DFT results

[SevenNet-l3i5 (machine-learned potential)] YTi2Ir2 [I4/mmm] (remark: doubtful: it relaxed to a cell whose proportions differ from the given one's by over 8%): frequency of the lowest Γ-point optical mode (negative values denote imaginary frequencies) = 63.74 cm-1